Simulation summary

isolated system of one neutral helium atom and one neutral ruthenium atom, unrestricted formalism, lowest electronic state obtained
functional: scalar-relativistic ωB97M-V
remark: unlike r2SCAN's
net number of unpaired spins (0.125 Å apart): 0.00
net number of unpaired spins (0.15 Å apart): 0.00
net number of unpaired spins (0.25 Å apart): 0.00
net number of unpaired spins (1.8 Å apart): 2

beta-SiC, Bᵢ defect, charge state +1, free-carrier scattering neglected, defect concentration 1 × 10²⁰ cm⁻³
functional: HSE06 (partly with r²SCAN force constants) + T-matrix and Boltzmann transport
remark: the same calculation in r2SCAN missed its lab check on dopants that give free carriers; the defect's scattering is probably a little low; may not be converged in the phonon mesh; from a small supercell, whose images affect the defect strongly
lattice thermal conductivity at 200 K: 511 W/(m K)
lattice thermal conductivity at 400 K: 235 W/(m K)
lattice thermal conductivity at 600 K: 159 W/(m K)

the aqueous cleavage of the Ge-Si bond of Ge(GeH3)2(OH)-SiH3 (a cluster model of SiGe) by HF, 3 further explicit waters, etchant at 1 mol/L, direct path with no adduct
functional: r²SCAN-D4/SMD//B3LYP-D4
remark: this method missed its lab check; the change with temperature is unreliable; ωB97M-V's barriers for Ge and SiGe are far above those from measured etch rates
log10 of the Eyring rate per bond in s⁻¹ (80 °C, 1 mol/L of etchant): -10.3

bare C54-TiSi2(001), surface Ti atom (bonded to 7 Si, and to F and N of the adsorbate; 0.1 Å above the adsorbate-free surface's top heavy atom) beside reacted NF3 (split into N (on Si and Ti), F (on Si) and 2 × F (on Ti)), coverage 0.64 per nm²
functional: PBEsol ΔSCF on r²SCAN+rVV10 geometries
remark: its lab check passed, but had no case like this; the thin slab distorts; the surface is metastable, as it has a lower form; other products may be lower
core-level Ti 2p3/2 binding-energy shift (relative to the substrate's own line): 1.15 eV

Ge–H oxidation reaction between the germanium model cluster GeH(GeH₃)₂-H and HOCl in water, 3 additional explicit water molecules, 1 M etchant, single-step oxidation
functional: ωB97M-V/SMD//B3LYP-D4
remark: this method missed its lab check
electronic energy of the reactant complex relative to the separated reactants: -27.1 kJ/mol
electronic energy of the transition state relative to the separated reactants (Ge-O forms, H-O forms, Ge-H breaks and O-Cl breaks): 81.4 kJ/mol
electronic energy of the product complex relative to the separated reactants: -361.1 kJ/mol

In-Ga-O in the amorphous phase (In:Ga at. ratio 3:1), O atom (neighbours Ga at 1.88 Å (which has 4 O), Ga at 1.91 Å (4 O), In at 2.19 Å (5 O), In at 2.55 Å (6 O); 2.25 Å from the defect) at an O vacancy (charge +2; the missing O was bonded to 4 In and 1 Ga; nearest metals Ga at 2.2 Å, In at 2.2 Å, In at 2.4 Å, In at 2.5 Å and In at 2.6 Å)
functional: r2SCAN meta-GGA
remark: not checked against measurements; a learned potential made the glass; includes a lasting rearrangement of the glass; without the cell's charged background, about 0.2 eV higher per unit of positive charge; with the core hole its sign may differ
initial-state O 1s binding-energy shift (relative to its element's mean in the defect-free film): 1.08 eV
initial-state O 1s binding-energy shift (relative to the same atom without the defect): 0.97 eV

the reaction Ru(cod)(CO)3* → Ru(cod)(CO)2* + CO* on Ru(0001), cod: 1,5-cyclooctadiene
functional: rev-vdW-DF2
remark: this method missed its lab check; a ligand is bound by another atom than usual; the saddle is mainly another motion than the bond's breaking
activation barrier from the adsorbed reactant: 0.06 eV

amorphous SiO2 with 4.1 OH per nm², MoO2Cl2 adsorbed on a full inhibitor layer of butanoic acid (bound by nPrCOOH + OH* → C4H7O2* + H2O; 3.4 per nm²), 1.45 nm² cell, gas at 10 Pa
functional: transition-state theory on r²SCAN+rVV10
remark: not checked against measurements; one patch of a glass that a learned potential made; the slab has a lower form; with estimated vibrations
log10 of the equilibrium fractional coverage by the intact molecule, ignoring reactions (400 °C): -8.0

Th impurity at the Σ5 (210)[001] symmetric tilt grain boundary in face-centered cubic Ir, segregation site: most compressed Ir, boundary area per solute atom = 0.83 nm²
functional: r2SCAN meta-GGA
remark: this method missed its lab check
segregation energy from a substitutional site in bulk Ir (negative if bound): -0.08 eV

dimerized Si(100)-(2×1) surface saturated with one H atom per dimer atom, reaction Si-H* + MoO2Cl2 → Si-MoO2Cl* + HCl at a full inhibitor layer of butylphosphonic acid (bound by BuPO3H2 + H* → PC4H10O3* + H2; 5.1 per nm²), less one molecule per cell,, lateral cell area 1.18 nm², under 10 Pa of gas
functional: transition-state theory on HSE06-D3(BJ)//r²SCAN+rVV10
remark: not checked against measurements; a higher saddle may lie on the way; from a constrained structure, not a true saddle; the true top may be higher; with estimated vibrations
log10 of the rate constant of the reaction from the adsorbed state in s⁻¹ (400 °C): -7.9

Hf(NMe2)4 adsorbed on bare rutile TiO2(110), adsorbed without dissociation, 0.87/nm²
functional: r²SCAN+rVV10
remark: partly dissociated, with a bond stretched by over 18%; the gap nearly closes, so it's sensitive to the cell and method; at best metastable, as a reacted form is lower in r2SCAN+rVV10
shortest bond from adsorbate Hf to surface O: 2.17 Å
shortest bond from adsorbate N to surface Ti: 2.10 Å
largest change in Hf-N bond length on adsorption: 0.375 Å
largest change in C-N bond length on adsorption: 0.037 Å
largest change in C-H bond length on adsorption: -0.018 Å

CHNH₂* → NH₂* + CH* on Mo(110)
functional: RPBE//rev-vdW-DF2
activation barrier from the adsorbed reactant: 0.59 eV

aqueous cleavage of the In-N bond of [In(OH)3-NH2]⁻ (a cluster model of InN in an alkali) by acid hydrolysis with H3O⁺, 3 more waters included explicitly, 1 mol dm⁻³ etchant, proceeds by hydrolysis
functional: LC-ωPBE-D3(BJ)/SMD//B3LYP-D4
remark: this method missed its lab check; the change with temperature is unreliable; the metal has fewer neighbors than in many solids, so may react far more easily than its film; the metal may hold too few waters; ωB97M-V's barriers on metals are below measured ones
log10 of the Eyring rate per bond in s⁻¹ (80 °C, 1 mol/L of etchant): 6.3
log10 of the Eyring rate per bond in s⁻¹ (160 °C, 1 mol/L of etchant): 7.5

one-monolayer-thick NbOI₂ nanosheet adopting the NbOI₂ structure type, at +2% strain along the metal-oxygen chain axis with the other axis held, in a form with no polar shift, on the polar form's lattice
functional: r²SCAN+rVV10
remark: not checked against measurements
energy relative to the polar form: 138.27 meV per 8-atom cell

In-Zn-O in the amorphous phase (In:Zn at. ratio 5:1), O atom (bonded to 3 In; to 4 In without the defect; 3.75 Å from the defect) at interstitial H (charge +1; as a hydroxyl; nearest metals Zn at 2.6 Å, In at 2.7 Å, Zn at 2.8 Å, In at 2.9 Å and In at 3.2 Å)
functional: r2SCAN meta-GGA
remark: such values missed their lab check; a learned potential made the glass
quadrupole coupling C_Q of ¹⁷O: 4.16 MHz
field-gradient asymmetry η: 0.61

reaction chain-C6* → CCCC* + C2* on Si-terminated tetragonal WSi2(112), chain-C6: a chain of bare carbon atoms
functional: RPBE//rev-vdW-DF2
remark: not checked against measurements
reaction energy (each species adsorbed separately): 1.14 eV

a-Si₃N₄ surface bearing 4.3 NH₂ groups and 4.3 NH groups per nm², reaction [C2H3O2]* + Ru(PhEt)(Et-chd) → [C2H3O2]Ru(PhEt)* + Et-chd (Ru(PhEt)(Et-chd) = (1-ethyl-1,4-cyclohexadiene)(ethylbenzene)ruthenium) at a full inhibitor layer of acetic acid (bound by AcOH + NH2* → C2H3O2* + NH3; 4.3 per nm²), lateral cell area 1.16 nm², under 10 Pa of gas
functional: transition-state theory on optB88-vdW//r²SCAN+rVV10
remark: not checked against measurements; from a constrained structure, not a true saddle; its edge-sharing tetrahedra may be unusually reactive; one patch of a glass that a learned potential made; the products lie above the transition state; the slab has a lower form; with estimated vibrations
log10 of the reaction probability per collision (250 °C): -16.7

free-standing (100) slab of tetragonal (P42/nmc) HfO₂ with 12 cation layers, Miller indices referred to a 3.6 × 3.6 × 5.2 Å cell, clean surface
functional: r²SCAN+rVV10
remark: not checked against measurements; it may have no barrier to the lower form; only metastable
mean cation Bader charge in cation layer 1 (counted from the face with the higher vacuum level): 2.61 e
mean cation Bader charge in cation layer 2 (counted from the face with the higher vacuum level): 2.64 e
mean cation Bader charge in cation layer 3 (counted from the face with the higher vacuum level): 2.68 e
mean cation Bader charge in cation layer 4 (counted from the face with the higher vacuum level): 2.67 e
mean cation Bader charge in cation layer 5 (counted from the face with the higher vacuum level): 2.68 e
mean cation Bader charge in cation layer 6 (counted from the face with the higher vacuum level): 2.67 e

an isolated pair of neutral H and K atoms, lowest electronic state found, spin-unrestricted
functional: scalar-relativistic r²SCAN
remark: spin-contaminated, so the true ground state's may differ
net number of unpaired spins (0.6 Å apart): 0.00
net number of unpaired spins (0.9 Å apart): 0.00

NH₂NH adsorbed on Rh(111) with an Cl precoverage of 4.0 nm⁻², A = 1.01 nm²
functional: rev-vdW-DF2
remark: this method missed its lab check on clean surfaces
formation energy (against NH3(g) and H2(g)): 0.64 eV
change in adsorption energy from the clean surface (positive if weaker): 0.19 eV

HfZrO4 [Cmmm], In on Hf's site
functional: r²SCAN with HSE06 band edges + a polaron self-interaction correction
remark: the host's gap may be too narrow; this method missed its lab check
transition level above valence band (0/-1): 0.66 eV
transition level below conduction band (0/-1): 4.64 eV

gaseous ZnClBr⁻, doublet, anion of: bromochlorozinc
functional: ωB97X-D3(BJ)
zero-point energy: 0.037 eV

gaseous Ru(CO)4, name: tetracarbonylruthenium
functional: binary-encounter-Bethe (BEB) theory on Hartree-Fock orbitals with an ωB97M-V threshold
remark: not checked against measurements; Hartree-Fock's electronic state may differ from DFT's
total electron-impact ionization cross section at 70 eV: 15.0 Å²
total electron-impact ionization cross section at 100 eV: 15.3 Å²
total electron-impact ionization cross section at 200 eV: 13.1 Å²
total electron-impact ionization cross section at 500 eV: 8.21 Å²
total electron-impact ionization cross section at 1000 eV: 5.11 Å²

am-Al₂O₃ with a surface F concentration of 7.2 at./nm², surface F atom (bonded to Al, and to Si of the adsorbate; 0.1 Å below the adsorbate-free surface's top heavy atom) beside reacted SiF4 (split into F3Si (on Al, F and O) and F (on Al)), coverage 0.90 × 10¹⁴ cm⁻²
functional: r²SCAN on r²SCAN+rVV10 geometries
remark: one small patch, and a learned potential made the glass; the surface is metastable, as it has a lower form; other products may be lower
Bader charge of F (ground state): -0.85 e
Bader charge of F (with the core hole, counting its charge): -0.03 e